DFT results

4H-silicon carbide, tungsten interstitial defect (Wᵢ), 4H, q = +4
functional: DFT (r2SCAN)
Bader atomic charge at a single C site (distance to defect centre: 1.9 Å): -1.91 e
C Bader charge averaged over 2 atoms located 2.2 Å from the center of the defect: -2.52 e
Bader atomic charge at a single Si site (distance to defect centre: 2.3 Å): 2.52 e
C Bader charge averaged over 2 atoms located 2.3 Å from the center of the defect: -2.56 e
Si Bader charge averaged over 2 atoms located 2.4 Å from the center of the defect: 2.65 e
Si Bader charge averaged over 2 atoms located 2.5 Å from the center of the defect: 2.66 e